Task: estimate the PW91 result for smithsonite (ZnCO3) (space group R-3c).
Answer: m_h* (harmonic average over directions) 1.695 m_0